Simulation summary

wurtzite GaN (P63mc), Ge on Ga's site next to a vacancy of N, charge +1, spin 1/2, about C3v symmetry, nucleus: Ga with 4 N at 1.94 to 1.95 Å, 5.2 Å from the atom with the most spin
functional: r2SCAN on HSE06 geometries
⁶⁹Ga quadrupole coupling constant: -0.93 MHz
Voronoi spin population of the atom: 0.003 electrons

IGZO (P2/m, No. 10), point defect Au_Ga, Ga and Zn ordered in rows, charge -1, spin 1/2, about Cs symmetry, nucleus: Ga with 5 O at 1.91 to 1.97 Å, 3.12 Å from the atom with the most spin
functional: HSE06 hybrid DFT
⁶⁹Ga quadrupole coupling constant: -15.0 MHz
quadrupole asymmetry parameter: 0.69
Voronoi spin population of the atom: -0.001 electrons
spin-up minus spin-down s occupation in the atom's PAW sphere: -0.001 electrons

beta-gallium oxide (C2/m, No. 12), point defect Sb_Ga, charge +1, spin 1/2, on the Ga site with 6 O at a mean 2.00 Å, about Cs symmetry, nucleus: Ga with 4 O at 1.82 to 1.85 Å, 3.42 Å from the atom with the most spin, mean of 2 alike
functional: PBEsol on HSE06 geometries
remark: this charge is never the stable one
⁶⁹Ga quadrupole coupling constant: -23.9 MHz
Voronoi spin population of the atom: 0.009 electrons